Computed values

| crystal | space group | case | functional | remark | surface energy [J/m²] |
|---|---|---|---|---|---|
| Sc₂CoSiGe | No. 12 | (010) face, 7.9 Å slab | DFT (PBEsol) | - | 2.1 |
| SrIrPdGa₂ intermetallic | No. 129 | (100) face, 4.3 Å slab | DFT (r2SCAN) | - | 1.0 |
| barium calcium gold arsenide BaCaAu₂As₂ | No. 164 | (11-20) face, 11.1 Å slab | MS1 | doubtful: it includes the strain energy of another functional's geometry | 0.8 |
| hafnium indium antimonide Hf₆In₅Sb | No. 65 | (010) face, 13.2 Å slab | PET-OMat-S (machine-learned potential) | - | 1.1 |
| Ru₂AuAl₃ intermetallic | No. 123 | (110) face, 8.7 Å slab | r2SCAN+SOC | doubtful: it includes the strain energy of another functional's geometry | 1.9 |
| thallium copper tin selenide Tl₂Cu₂SnSe₄ | No. 42 | (110) face, 4.0 Å slab | SOGGA | doubtful: it includes the strain energy of another functional's geometry | 0.3 |
| tin platinum oxide SnPtO₄ | No. 109 | (110) face, 11.6 Å slab | DFT (r2SCAN) | - | 1.8 |
| LaAuCuGa₂ intermetallic | No. 129 | (110) face, 8.7 Å slab | hybrid DFT (HSE06) | doubtful: it includes the strain energy of another functional's geometry | 1.1 |